Relaxed structures from a DFT study of B substituting for Si at the coincidence interface of Pnma NiSi(010) with Ta-terminated WC-type TaN(0001)

They can include metastable forms and reference structures, such as a clean host or a free molecule. Learned potentials proposed many of the starting structures, and made any amorphous part.

A slab (BN57Ni72Si71Ta76), relaxed in r2SCAN with the first 58 atoms held:
277
Lattice="5.1101 5.5699 0 -15.3303 11.1397 0 0 0 34.4" pbc="T T F"
N -0.074 0.085 13.691
N -1.903 2.437 13.698
N 1.021 2.714 13.693
N -3.801 4.75 13.738
N -0.84 5.051 13.725
N 2.139 5.364 13.677
N 0.242 7.666 13.691
N -10.554 9.184 13.733
N -7.588 9.476 13.725
N -4.634 9.766 13.745
N -12.416 11.509 13.699
N -9.488 11.824 13.68
N -6.497 12.125 13.7
N -11.359 14.149 13.678
N -8.415 14.457 13.674
N -8.675 6.841 13.757
N -5.695 7.109 13.754
N -2.747 7.384 13.77
N -1.7 10.045 13.775
Ta 0.819 4.392 15.137
Ta 1.862 7.042 15.098
Ta -7.904 11.197 15.1
Ta -12.706 13.131 15.128
Ta -9.766 13.466 15.105
Ta -6.839 13.784 15.136
Ta -0.34 1.745 15.156
Ta -2.147 4.115 15.248
Ta 3.726 4.629 15.182
Ta -7.13 6.185 15.24
Ta -4.139 6.348 15.224
Ta -1.116 6.737 15.195
Ta -8.928 8.512 15.241
Ta -5.986 8.781 15.188
Ta -3.072 9.076 15.245
Ta -0.087 9.301 15.15
Ta -13.846 10.562 15.159
Ta -10.824 10.837 15.226
Ta -4.951 11.445 15.183
Si 2.403 5.701 17.246
Ni -6.505 12.171 17.19
Ni 1.123 1.718 17.268
Si -0.159 3.743 17.339
Ni 0.737 7.537 17.307
Si -10.601 8.76 17.346
Si -7.922 10.109 17.319
Si -12.514 11.301 17.301
Si -9.82 14.911 17.269
Ni -1.857 2.303 17.388
Si -2.525 5.937 17.367
Si -5.017 9.732 17.426
Si -2.6 10.581 17.409
Ni -8.991 12.522 17.361
Ni -11.563 13.456 17.361
Si -5.064 4.278 17.529
Ni -9.11 6.964 17.486
Ni -4.237 7.472 17.526
Ni -6.747 7.99 17.485
Ni -1.676 8.162 17.463
B -5.506 5.465 5.214
Ta -0.305 1.733 6.508
Ta -2.153 4.054 6.514
Ta 0.763 4.369 6.513
Ta 3.719 4.669 6.499
Ta -7.095 6.165 6.532
Ta -4.06 6.452 6.519
Ta -1.143 6.717 6.535
Ta 1.823 7.011 6.513
Ta -8.924 8.49 6.53
Ta -5.965 8.812 6.538
Ta -3.03 9.061 6.54
Ta -0.05 9.313 6.513
Ta -13.756 10.536 6.504
Ta -10.796 10.833 6.51
Ta -7.836 11.127 6.521
Ta -4.899 11.423 6.54
Ta -12.676 13.169 6.504
Ta -9.719 13.468 6.504
Ta -6.764 13.766 6.516
N -0.047 0.08 7.971
N -1.925 2.422 7.979
N 1.031 2.717 7.976
N -3.819 4.767 7.979
N -0.855 5.057 7.988
N 2.102 5.356 7.974
N -8.686 6.842 8.009
N -5.706 7.121 7.994
N -2.728 7.419 8.003
N 0.223 7.673 7.994
N -10.533 9.173 7.987
N -7.579 9.47 7.995
N -4.629 9.757 8.004
N -1.677 10.047 7.994
N -12.416 11.514 7.975
N -9.458 11.81 7.979
N -6.501 12.104 7.994
N -11.342 14.152 7.97
N -8.381 14.447 7.976
Ta -0.327 1.742 9.384
Ta -5.172 3.795 9.406
Ta -2.216 4.087 9.399
Ta 0.747 4.379 9.389
Ta 3.706 4.675 9.378
Ta -7.054 6.14 9.421
Ta -4.099 6.43 9.416
Ta -1.139 6.723 9.412
Ta 1.823 7.018 9.39
Ta -8.936 8.491 9.413
Ta -5.979 8.776 9.42
Ta -3.021 9.073 9.425
Ta -13.776 10.54 9.381
Ta -10.817 10.834 9.39
Ta -7.859 11.128 9.399
Ta -4.903 11.42 9.419
Ta -12.7 13.176 9.38
Ta -9.742 13.472 9.379
Ta -6.783 13.767 9.393
N -0.054 0.082 10.827
N -1.933 2.432 10.835
N 1.022 2.722 10.828
N -0.865 5.064 10.848
N 2.1 5.357 10.826
N 0.211 7.703 10.846
N -10.543 9.175 10.846
N -12.425 11.514 10.831
N -9.471 11.808 10.833
N -6.507 12.106 10.844
N -11.352 14.155 10.822
N -8.392 14.452 10.827
N -3.823 4.77 10.858
N -8.66 6.828 10.869
N -5.705 7.112 10.871
N -2.75 7.408 10.871
N -7.586 9.462 10.856
N -4.627 9.754 10.87
N -1.673 10.048 10.872
Ta -0.326 1.746 12.27
Ta -5.168 3.787 12.299
Ta -2.206 4.087 12.303
Ta 0.754 4.381 12.275
Ta 3.706 4.676 12.268
Ta -7.055 6.138 12.328
Ta -4.094 6.425 12.322
Ta -1.136 6.719 12.303
Ta 1.832 7.02 12.264
Ta -8.934 8.493 12.312
Ta -5.977 8.777 12.312
Ta -3.019 9.065 12.33
Ta -13.778 10.54 12.271
Ta -10.822 10.831 12.29
Ta -7.861 11.128 12.273
Ta -4.9 11.421 12.306
Ta -12.703 13.176 12.263
Ta -9.748 13.474 12.255
Ta -6.784 13.773 12.281
Si -0.544 1.055 18.805
Ni 3.729 4.475 18.803
Si 2.022 2.975 18.876
Ni -14.127 10.653 18.91
Si -7.942 13.864 18.87
Si -3.298 3.03 19.012
Ni -1.585 4.534 19.005
Ni 0.97 5.112 18.956
Si -0.665 6.733 18.993
Ni -11.557 10.011 19.028
Si -10.636 12.145 18.976
Ni -4.056 5.281 19.212
Si -5.772 6.773 19.163
Si -8.236 8.348 19.191
Si -3.159 8.532 19.222
Ni -6.537 10.002 19.184
Si -5.62 12.189 19.241
Ni -1.455 10.083 19.287
Ni -9.004 10.608 19.263
Ni -3.976 10.688 19.326
Ni 1.034 1.658 20.545
Ni -1.572 2.329 20.519
Si 2.686 5.703 20.512
Ni -11.701 13.505 20.532
Si -10.008 15.002 20.549
Si 0.109 3.832 20.6
Si -12.58 11.31 20.611
Ni 0.988 7.25 20.68
Ni -9.133 12.817 20.687
Si -4.962 3.886 20.848
Si -2.408 5.779 20.776
Ni -1.544 7.944 20.823
Si -10.071 9.374 20.775
Si -7.458 11.269 20.847
Ni -6.633 13.469 20.818
Si -7.49 5.745 20.94
Ni -9.195 7.213 20.935
Ni -4.112 7.263 20.895
Ni -6.652 7.918 20.949
Si -4.992 9.439 20.921
Si -0.582 1.074 22.194
Si 2.001 2.935 22.196
Ni 3.679 4.459 22.194
Si -3.103 2.927 22.324
Ni -1.43 4.444 22.328
Ni 1.118 5.119 22.257
Ni -14.216 10.728 22.255
Si -10.809 12.246 22.269
Si -8.267 14.133 22.344
Si -0.555 6.639 22.406
Ni -11.682 10.053 22.369
Ni -9.13 10.708 22.384
Ni -3.986 5.13 22.495
Si -3.119 8.519 22.539
Si -5.709 12.2 22.533
Si -5.68 6.639 22.593
Si -8.24 8.524 22.566
Ni -6.556 10.023 22.597
Ni -1.43 10.025 22.574
Ni -4.004 10.689 22.596
Ni 1.019 1.694 23.88
Ni -1.478 2.309 23.906
Si 0.186 3.852 23.947
Si 2.731 5.658 23.921
Ni -11.779 13.527 23.895
Ni 1.086 7.205 23.991
Si -12.637 11.341 23.999
Ni -9.249 12.867 23.954
Si -10.095 15.085 23.971
Si -2.347 5.724 24.074
Ni -1.464 7.91 24.137
Si -10.145 9.464 24.059
Si -7.605 11.343 24.145
Ni -6.707 13.533 24.104
Si -4.877 3.841 24.189
Ni -9.227 7.236 24.181
Ni -4.039 7.219 24.203
Si -7.513 5.693 24.301
Ni -6.642 7.885 24.279
Si -4.97 9.415 24.279
Si -0.602 0.985 25.554
Si -2.898 2.824 25.619
Ni 3.636 4.418 25.563
Ni -1.326 4.471 25.61
Ni 1.167 5.064 25.597
Ni -14.175 10.76 25.619
Si -10.801 12.435 25.629
Si -8.353 14.197 25.643
Si 1.956 2.85 25.668
Ni -11.725 10.145 25.736
Ni -9.229 10.758 25.673
Si -0.406 6.623 25.767
Si -8.382 8.643 25.774
Si -3.036 8.558 25.792
Ni -6.66 10.073 25.796
Si -5.803 12.23 25.772
Ni -3.873 5.037 25.887
Si -5.596 6.545 25.9
Ni -1.297 9.982 25.935
Ni -4.072 10.732 25.911
Ni 0.798 1.608 27.213
Ni 1.453 7.035 27.233
Ni -6.76 7.949 27.158
Ni -3.975 7.246 27.3
Ni -9.346 7.354 27.294
Ni -1.382 7.818 27.345
Ni -6.907 13.514 27.274
Ni -11.751 13.698 27.318
Si 0.086 3.758 27.383
Si -2.222 5.791 27.429
Si -12.674 11.537 27.353
Si -4.693 3.521 27.471
Si -7.562 5.959 27.496
Si -10.233 9.387 27.458
Si 2.428 4.766 27.574
Si -5.091 9.261 27.584
Si -8.08 11.484 27.605
Ni -2.391 3.606 27.709
Ni -10.406 11.567 27.707
Si -9.416 13.624 27.71
Si -1.433 1.512 27.834
Ni -2.958 9.491 27.892
Ni -5.925 11.26 27.853
